Simulation summary

| compound | space group | case | method | remark | result | observed |
|---|---|---|---|---|---|---|
| Mg14YSn | Amm2 | neutral Mg vacancy (site 4 of 7), 32-atom cell, from the pure elements | PET-MAD-S 1.6 (machine-learned potential) | - | formation enthalpy 1.0 eV | - |
| BCa2FN2 | Pnma | Ni_B center, substitution level 1/8 | r²SCAN | - | net magnetic moment of the simulation cell (spin only) 1 μ_B; largest atomic spin magnetic moment 0.582 μ_B | - |
| InNi2Zr2 | Cmmm | (110) surface, 11.3 Å slab | r²SCAN | - | mean NN distance 2.546 angstrom; film thickness measured between the outermost atomic centers 9.820 angstrom; smallest interatomic separation 2.435 angstrom | - |
| BiCaPd6 | P4/mmm | Ti_Ca center, substitution level 1/4 | r²SCAN | - | unit-cell parameter a 4.071 angstrom; lattice parameter c 8.120 angstrom; average distance from the impurity site to the 12 nearest atoms 2.782 angstrom; ΔV_atom/V_atom -1.818 % | - |
| PPd6Sb2 | P-62m | - | r²SCAN | - | mean atomic volume 17 Å^3/atom | - |
| C5Ti8 | R-3m | Mn_Ti center (3-fold site), substitution level 1/16 | r²SCAN | - | ΔE_sub 1.2 eV | - |
| AlN3Ti4 MAX phase | - | - | HSE03 | - | computed energy separation between the highest filled and lowest empty states 0.000 eV | - |
| HfVS4 | P-3m1 | neutral V-on-Hf antisite, 36-atom cell, from the pure elements | MS1 | doubtful: it includes the strain energy of another functional's geometry | formation enthalpy 2.2 eV | - |
| ordered NiGe0.5Si0.5 | P2_1/m | (001) surface, 17.0 Å slab | r²SCAN | - | mean NN distance 2.289 angstrom; film thickness measured between the outermost atomic centers 16.07 angstrom; smallest interatomic separation 2.245 angstrom | - |
| Cl8KPbRb2Sn | P-1 | - | MACE-MPA-0 (machine-learned potential) | - | formation enthalpy -1.6 eV per atom | - |
| BeGeTe4Tl2 | I-42m | (001) surface, 9.8 Å slab | HSE | - | VBM depth below vacuum 5.1 eV | - |
| I2PSbZn2 | Pm | - | DFT-LDA | - | mixing enthalpy with respect to Cmcm ZnSbI and Cmcm ZnPI 13.51 meV per atom | - |
| As2HgK2Na2 | R-3m | (11-20) surface, 13.3 Å slab | BLYP | - | computed Eg 0.5 eV | - |
| Ge4MnNi3Sr2 | C222 | Ag_Ni center (5-fold site), substitution level 1/9 | optPBE-vdW | doubtful: it includes the strain energy of another functional's geometry | ΔE_sub 0.7 eV | - |
| Ag3Ga2 | - | slab cut parallel to the (0001) plane, ca. 11 Å thick, outermost gallium exchanged for tin | DFT-LDA | doubtful: the cells may differ in a second way, such as a distortion that only some of them made, so their differences needn't come from the stated change | WF 4.5 eV | - |
| BeSe | - | As substituting for Se in a sheet, 5.56% As | HSE | doubtful | WF 5.9 eV | - |
| Li2O4W(IV) | - | - | HSE | - | computed Eg (direct) 5.385 eV | - |
| MgRh3Ti2 | P4/mmm | B_i^{0} center, 24 atoms/cell | r²SCAN+SOC | - | DOS within ~0.4 eV of EF 0.566 states/eV per atom | - |
| Ta4Ti4W3 | C2/m | - | optPBE-vdW | doubtful: it includes the strain energy of another functional's geometry | formation enthalpy 0.0 eV per atom | - |
| FeKMo2O8 | P-3m1 | (10-10) surface, 14.8 Å slab | r²SCAN+rVV10 | - | VBM depth below vacuum 5.9 eV | - |
| CoAl3 | P63/mmc | - | BEEF-vdW | - | c33 282.3 GPa; c44 62.00 GPa; Hill-averaged Poisson ratio 0.281; isotropic aggregate VP 7.219 km s⁻¹; polycrystalline transverse sound velocity 3.987 km s⁻¹; Debye temperature ΘD from the average sound velocity 547.6 K | - |
| CoRuSc2 | P4/mmm | (110) surface, 6.6 Å slab | HSE | - | WF 4.1 eV | - |
| Ni2PtSi3 | R3m | (11-20) surface, 7.4 Å slab | r²SCAN | - | mean NN distance 2.282 angstrom; smallest interatomic separation 2.198 angstrom | - |
| BrRhTe | P2_1/m | isolated sheet, 2 monolayers | rVV10 | - | computed Eg (direct) 0.626 eV | - |
| CuFePt | Imm2 | V_Pt^{0} center, 27 atoms/cell | r²SCAN+rVV10 | - | DOS within ~0.4 eV of EF 0.495 states/eV per atom; near-EF spin polarization -43.11 %; net magnetic moment of the simulation cell (spin only) 31.38 μ_B; largest atomic spin magnetic moment 3.303 μ_B | - |
| O4TiV | P2_1/m | - | PBEsol+SOC | - | largest atomic spin magnetic moment 0.929 μ_B; maximum on-site orbital magnetic moment (absolute value) 0.019 μ_B | - |
| Co3Cu4 | R3m | (11-20) surface, 6.2 Å slab | MACE-MPA-0 (machine-learned potential) | - | surface energy σ 1.9 J/m² | - |
| As3Ga4In3P4 | R3m | V_Ga^{0} center (next to 1 As and 3 P), 42 atoms/cell | r²SCAN | doubtful: the moment doesn't fit the electron count, so bands are partly filled on this k-mesh | net magnetic moment of the simulation cell (spin only) 2.111 μ_B; largest atomic spin magnetic moment 0.310 μ_B | - |
| 1T-S2Zr | - | - | GW (G₀W₀@PBEsol) | - | computed Eg 1.8 eV | band gap = 1.68 eV (n-type) |
| CrIr5 | P-62m | (10-10) surface, 16.2 Å slab | GGA-PBEsol | - | DOS within ~0.2 eV of EF 1.113 states/eV per atom | - |
| CaAg2SiSe4 | I222 | (100) surface, 10.6 Å film | HISS | - | VBM depth below vacuum 6.1 eV | - |
| D022 NbPd3 | I4/mmm | Ta_Nb center, substitution level 1/9 | r²SCAN | - | DOS within ~0.4 eV of EF 0.465 states/eV per atom | - |